DFT results

Compound; Symmetry; Functional; Formation enthalpy [eV per atom]
Ti₄Mn₂Si₅; Ibam, orthorhombic; r2SCAN; -0.67